Calculated properties

formula, case, method, remark, BDE(0 K) [eV]
removal of OH from gaseous NiF(OH) to leave NiF, -, PBE0-D3(BJ)//ωB97X-D3(BJ), not checked against measurements, 4.15
the gas-phase dissociation iPr-fmd → CH3CHNCHNCH(CH3)2 + CH3, "parent molecule: the neutral radical of the N,N'-diisopropylformamidinato ligand", CCSD(T)//ωB97X-D3(BJ), not checked against measurements, 1.05
the gas-phase dissociation GaO2 → GaO + O, -, ωB97M-V//ωB97X-D3(BJ), not checked against measurements, 2.94
removal of CF2 from gaseous C2F5 to leave CF3, parent molecule: pentafluoroethyl radical, r2SCAN-D4//ωB97X-D3(BJ), not checked against measurements, 2.56
the gas-phase dissociation CuF(vtms) → CuF + SiMe3(vinyl), vtms: vinyltrimethylsilane, PBE0-D3(BJ)//ωB97X-D3(BJ), not checked against measurements, 2.06
cleavage of the RhHCl–H bond in gas-phase RhH2Cl, -, CCSD(T)//ωB97X-D3(BJ), "not checked against measurements; a species has a lower, rearranged form", 2.81
gas-phase dissociation SnH3Et → SnH2Et + H, -, B2GP-PLYP-D3(BJ)//ωB97X-D3(BJ), not checked against measurements, 3.14
the gas-phase dissociation Mn(OH)2 → Mn(OH) + OH, -, B2GP-PLYP-D3(BJ)//ωB97X-D3(BJ), not checked against measurements, 4.36
gas-phase dissociation MoCl4(NEt2) → MoCl4 + NEt2, -, PBE0-D3(BJ)//ωB97X-D3(BJ), not checked against measurements, 1.80
gas-phase dissociation PhOMe → Ph + OCH3, parent molecule: anisole, PBE0-D3(BJ)//ωB97X-D3(BJ), not checked against measurements, 4.15
cleavage of the TeOCl–Cl bond in gas-phase TeOCl2, -, ωB97M-V//ωB97X-D3(BJ), not checked against measurements, 2.58
gas-phase dissociation Zn(NEt2) → Zn + NEt2, -, r2SCAN-D4//ωB97X-D3(BJ), not checked against measurements, 0.51
the gas-phase dissociation RuF(NH2) → Ru(NH2) + F, -, r2SCAN-D4//ωB97X-D3(BJ), not checked against measurements, 5.17
the gas-phase dissociation SeMe(SMe) → SeMe + SMe, -, r2SCAN-D4//ωB97X-D3(BJ), not checked against measurements, 2.34
gas-phase dissociation Zr(OMe)2 → Zr(OMe) + OCH3, -, CCSD(T)//ωB97X-D3(BJ), not checked against measurements; a ground state's spin is unsure, 4.92
cleavage of the CrO–Br bond in gas-phase CrOBr, -, r2SCAN-D4//ωB97X-D3(BJ), not checked against measurements, 3.80